Calculated properties

| formula | system | method | remark | oxygen-17 quadrupolar coupling C_Q [MHz] | EFG tensor asymmetry |
|---|---|---|---|---|---|
| low-density amorphous InGaZnO4 (4.75 g/cm³) | O atom (bonded to 1 In and 2 Ga; 3.92 Å from the defect) at interstitial H (charge -1; as a hydroxyl; nearest metals In at 2.7 Å, In at 2.8 Å, In at 2.8 Å, Ga at 2.8 Å and Ga at 2.9 Å) | r²SCAN | such values missed their lab check; a learned potential made the glass; it may ionize in a larger cell; metals trap two of the electrons, and in HSE06 such forms are almost never as stable as charge +1; includes a lasting rearrangement of the glass | 5.07 | 0.82 |